crystal & case & method & remark & result \\
\hline
Ga dangling bond (back-bonds to two As and one O) near Al$_{2}$O$_{3}$ on In$_{0.5}$Ga$_{0.5}$As(001) with a cation-terminated surface & 0.5 Å into the In0.5Ga0.5As from interface 1, the upper cation-terminated (001) face of In0.5Ga0.5As against Al2O3, total charge 0, reaction: Ga-H + H2O → Ga-OH + H2 & r2SCAN + harmonic transition-state theory & one path at one site in one model; only H's modes are counted, with one too many at the saddle; no tunnelling; not checked against measurements & hydrogen-to-deuterium isotope effect on the forward reaction rate at 125 °C 1.7; hydrogen-to-deuterium isotope effect on the forward reaction rate at 400 °C 1.2 \\
an O vacancy near the interface of amorphous SiO2 on β-Ga2O3(-201) & 5.1 Å into the amorphous SiO2 from interface 1, total charge 0, reaction: Si-Si + HF → Si-F + H-Si & r2SCAN + harmonic transition-state theory & one path at one site in one model; an end point may not be fully relaxed; only H's modes are counted; no tunnelling; not checked against measurements & hydrogen-to-deuterium isotope effect on the forward reaction rate at 125 °C 4.1; hydrogen-to-deuterium isotope effect on the forward reaction rate at 400 °C 2.5; k$_{r}$,H/k$_{r}$,D at 125 °C 3.0; k$_{r}$,H/k$_{r}$,D at 400 °C 2.0 \\